DFT results

* TS1 for In–N cleavage by H$_3$PO$_4$ in the InN cluster model In(OH)$_2$(H$_2$O)-NHIn(OH)$_2$(H$_2$O) in aqueous solution, 3 further explicit waters, etchant at 1 mol/L, a path on which the metal first binds the new group; at this point: In-O forms: B3LYP-D4/C-PCM magnitude of the imaginary wavenumber 71 1/cm, bond-forming In–O distance 2.813 Å, ∠(incoming group···central atom–leaving group) 79 degrees
* SiO$_2$ on Si$_{0.5}$Ge$_{0.5}$(001) strained to the silicon lattice, Si dangling bond (backed by two Si and one Ge, a model of the Pb1 centre) with added H near the interface, 1.0 Å into the Si0.5Ge0.5 from interface 1: HSE06 (remark: one site in one model; a lower structure may be missing; this method missed its lab check) ΔE(passivation) with H$_2$ molecules as the source or sink of atoms, for ε$_F$ at midgap in Si$_{0.5}$Ge$_{0.5}$ (negative values exothermic) -1.06 eV
* reaction Al(N(CH3)2)2(dmap)* → Al(N(CH3)2)2* + dmap* on Al-terminated NiAl(100), dmap: 1-dimethylamino-2-propoxide: r²SCAN+rVV10//rev-vdW-DF2 (remark: this method puts whole depositions too far uphill) ΔE of reaction with adsorbates at infinite separation -0.38 eV
* As dangling bond backed by one As atom, one Ga atom and one In atom near the Al$_2$O$_3$ interface with the As-terminated (001) face of In$_{0.5}$Ga$_{0.5}$As, 1.4 Å into the In0.5Ga0.5As from interface 2, the lower As-terminated (001) face of In0.5Ga0.5As against Al2O3, total charge 0, reaction: among the atoms of As-Cl + H2O, a step that breaks As-Cl, Al-O, Al-O and O-H and forms As-O, O-H, O-Al, Al-Cl and Al-O: HSE06 (remark: one path at one site in one model; an end point may not be fully relaxed; the path dips below its start; not checked against measurements) initial-state energy E$_{IS}$ referenced to the isolated neutral passivated dangling bond and H$_2$O(g) -0.47 eV
* amorphous 1:4:1 indium-gallium-zinc oxide, In atom (bonded to 6 O; 3.91 Å from the defect) at an O vacancy holding two H (charge 0; as two H on metals; the missing O was bonded to 2 Ga and 1 Zn; nearest metals Ga at 1.8 Å, Ga at 2.4 Å, Zn at 2.6 Å, Ga at 3.0 Å and Ga at 3.6 Å): r²SCAN (remark: such values missed their lab check, which had only other elements; a learned potential made the glass; includes a lasting rearrangement of the glass) indium-115 quadrupolar coupling C_Q 220 MHz, quadrupole asymmetry parameter η 0.77
* 2H-MoS$_2$ (P63/mmc) substitutionally doped with selenium to 7.7×10²⁰ cm⁻³ (2.08% of the sulfur sites), bulk layered crystal, periodic array of neutral dopants, at the undoped r2SCAN+rVV10 lattice, no spin-orbit coupling: HSE06 on r²SCAN+rVV10 geometries (remark: not checked against measurements) energy of the K conduction-band valley above the conduction-band minimum (undoped host) 0.001 eV, change upon doping in the energy offset of the K conduction valley from the CBM 0.025 eV
* reaction CuCl* → Cu* + Cl* on Al/Cu-terminated θ-CuAl2(101): RPBE//rev-vdW-DF2 (remark: it probably has a faster way to split) intrinsic activation energy of the surface step, from the adsorbed reactant 0.07 eV, E$_{TS}$ relative to the gas-phase reactant -2.73 eV
* polar orthorhombic (Pca21) HfO2 with La on 6.25% of the cation sites and compensating vacancies on 1.56% of the O sites, with the dopants filling adjacent cation planes in turn, normal to the polar phase's b axis, stress-free, Hf30La2O63 cell: r²SCAN (remark: not checked against measurements) ε$_∞$ (mean) 4.68
* zincblende GaSb in F$\bar{4}$3m, gallium-on-antimony antisite defect next to a beryllium atom occupying a gallium lattice site, charge -1, C3v symmetry, atom: the defect's Be, with 3 Sb as neighbours: r²SCAN largest eigenvalue of the on-site force-constant matrix (all other atoms held fixed) 8.16 eV/Å², on-site force constant along the intermediate principal axis (all other atoms fixed) 8.16 eV/Å², on-site force constant along the softest direction (all other atoms fixed) 1.98 eV/Å²
* the product complex of the gas-phase ligand exchange WO2Cl2 + Ga(CH3)3 → WO2(CH3)Cl + Ga(CH3)2Cl, singlet: ωB97X-D3(BJ) separation of the gallium and chlorine atoms between which the reaction forms a bond 2.35 Å, bond order (Mayer) of the Ga–Cl bond formed on going from reactants to products 0.53
* amorphous indium-zinc oxide (2:1 In:Zn), In atom (bonded to 5 O at 2.05 to 2.31 Å), defect-free, quenched sample 8: HSE06 on r²SCAN geometries (remark: such values missed their lab check, which had only other elements; a learned potential made the glass) indium-115 quadrupolar coupling C_Q 252 MHz
* the aqueous oxidation of the Si-Si bond of SiH(OH)2-SiH3 (a cluster model of silicon) by H2O2 with HF, 3 further explicit waters, etchant at 1 mol/L, its parts already together, multistep oxidation: r²SCAN-D4/SMD//B3LYP-D4 (remark: this method missed its lab check) Gibbs free energy of the reactant complex relative to the separated reactants at 25 °C 9.4 kJ/mol, Gibbs energy of the addition intermediate at 25 °C measured from the isolated reactants 47.3 kJ/mol, relative free energy ΔG of transition state 2 (2 H transfers accompanying Si–O formation and rupture of Si–Si and O–O) at 25 °C with the separated reactants taken as zero 43.5 kJ/mol, Gibbs energy ΔG of the post-reactive complex relative to the reactants at infinite separation (25 °C) -538.0 kJ/mol
* an N dangling bond (backed by two Si and one Al) with Se in place of the N near the interface of Si3N4 on the polar faces of Al0.25Ga0.75N, 1.1 Å into the amorphous Si3N4 from interface 1, the metal face, (0001), of Al0.25Ga0.75N against Si3N4: HISS (remark: one site in one model; a metastable level in HSE06; involves a charge at which the stack's own anions bond to each other; the defect moves or rebonds away from this site; the carrier is trapped on other atoms nearby; the same calculation in HSE06 missed its lab check) E(+2/+1) − E$_V$, with E$_V$ of Al$_{0.25}$Ga$_{0.75}$N 1.13 eV
* polar dissociation of an isolated Fe(C$_6$H$_6$)(C$_4$H$_6$) molecule to Fe(C$_4$H$_6$)⁻ and C$_6$H$_6$⁺ by electron impact, ligand: butadiene: ωB97M-V//ωB97X-D3(BJ) (remark: not checked against measurements; the double hybrid and the other functionals disagree; a ground state's spin is unsure; spin-contaminated) thermodynamic threshold energy at 0 K 10.12 eV
* amorphous 3:2:1 indium-gallium-zinc oxide, O atom (bonded to 1 In and 2 Ga; 3.25 Å from the defect) at an O vacancy (charge 0; the missing O was bonded to 3 In; nearest metals In at 1.7 Å, In at 2.0 Å, In at 2.3 Å, Ga at 3.0 Å and Ga at 3.5 Å): r²SCAN (remark: not checked against measurements; a learned potential made the glass; with the core hole its sign may differ) initial-state O 1s binding energy relative to the average for oxygen in the defect-free film 0.05 eV, ΔE$_B$(O 1s, initial state) with respect to the same site in the defect-free cell 0.09 eV
* clean anatase TiO$_2$(101), Mg atom (bonded to 2 C, and to 2 O of the surface) of intact adsorbed MgCp2, coverage 0.86 per nm²: PBEsol ΔSCF on r²SCAN+rVV10 geometries (remark: not checked against measurements; partly dissociated, with a bond stretched by over 18%) Mg 2p3/2 core-level binding-energy shift relative to Mg with 10 C neighbours in gaseous bis(cyclopentadienyl)magnesium -0.99 eV
* AlTa$_2$C in P6$_3$/mmc, zinc atom occupying an aluminum lattice site: optB86b-vdW on r²SCAN geometries (remark: not checked against measurements) defect formation energy of dissolved Zn, chemical potentials fixed by bulk Zn and bulk Al 0.48 eV
* alpha-Al2O3 in R-3c, Ga on Al's site next to a vacancy of O, charge -1, spin 1/2, about C1 symmetry, nucleus: O with 3 Al at 1.75 to 1.85 Å, 2.56 Å from the atom with the most spin: PBEsol on HSE06 geometries isotropic ¹⁷O HFCC -93.5 MHz, A$_{dip}$(¹⁷O) (A∥ = A$_{iso}$ + 2A_dip) -11.1 MHz, electric quadrupole interaction constant eQV_zz/h of O-17 2.86 MHz, Voronoi atomic spin population ρ 0.082 electrons
* wurtzite GaN in P6$_3$mc, nitrogen monovacancy next to a manganese atom occupying a gallium lattice site, charge +1, spin 2, about Cs symmetry, nucleus: Ga with 4 N at 1.94 to 1.96 Å, 3.13 Å from the atom with the most spin, mean of 2 alike: HSE06 (remark: the isotropic part lacks core polarization) gallium-69 hyperfine parameter along the principal axis of weakest coupling 14.5 MHz, middle principal value of A(⁶⁹Ga) by magnitude 15.2 MHz, gallium-69 hyperfine parameter along the principal axis of strongest coupling 18.1 MHz
* aqueous cleavage of the Sn-O bond of Sn(CH3)(OH)2-OSn(OH)2CH3 (a cluster model of a tin-oxo resist) by F⁻, 3 further explicit waters, etchant at 1 mol/L, a path on which the metal first binds the new group: ωB97M-V/SMD//B3LYP-D4 (remark: this method missed its lab check; the metal has fewer neighbors than in many solids, so may react far more easily than its film; the metal may hold too few waters; ωB97M-V's barriers on metals are below measured ones; forms with a further bridge, which can be much lower, were left out) ΔG‡ at 25 °C (maximum rise in G from the reactants or any prior minimum) 28.1 kJ/mol, log10 k (Eyring, per bond, k in s⁻¹, 25 °C, 1 M etchant) 7.9
* wurtzite InN in P63mc, Hf on In's site, charge +1, no free-carrier scattering, 1e20 defects/cm³: r²SCAN + T-matrix and Boltzmann transport (remark: this method missed its lab check on dopants that give free carriers; the defect's scattering is probably a little low) phonon thermal conductivity normal to the c-axis at 300 K 91.3 W/(m·K), lattice thermal conductivity along the c axis at 300 K 97.6 W/(m·K)
* V$_2$N in P$\bar{3}$1m, osmium at an interstitial site: RPBE on r²SCAN geometries (remark: not checked against measurements) Os defect formation energy (reference: elemental bulk Os) 5.20 eV
* amorphous InGaZnO$_4$ with a low mass density of 5.53 g cm⁻³, Ga atom (neighbours O at 1.81, 1.82, 1.85 and 1.86 Å; nearest metal Ga at 3.08 Å; 3.98 Å from the defect) at an O vacancy holding one H (charge 0; as H on metal; the missing O was bonded to 1 Ga and 2 Zn; nearest metals Zn at 1.6 Å, Zn at 1.8 Å, Ga at 2.2 Å, Zn at 3.3 Å and Ga at 3.3 Å): HSE06 on r²SCAN geometries (remark: a learned potential made the glass; this form is never the stable one in HSE06) s-orbital spin population in the atom's PAW sphere 0.004 electrons, p-orbital spin population in the atom's PAW sphere 0.005 electrons, d-projected spin population within the atomic PAW sphere 0.001 electrons
* deprotonation of [Sn(C$_2$O$_4$)(H$_2$O)$_2$] in water to give [Sn(C$_2$O$_4$)(OH)]⁻, H$_2$O and H⁺, ligand, in any protonation state: oxalate: LC-ωPBE-D3(BJ)/SMD//B3LYP-D4 with no outer waters and a literature proton hydration energy (remark: the same calculation in ωB97M-V/SMD missed its lab check; the method's mean absolute error on like measurements is 4.1 log units) ionisation constant pKa at 25 °C 3.9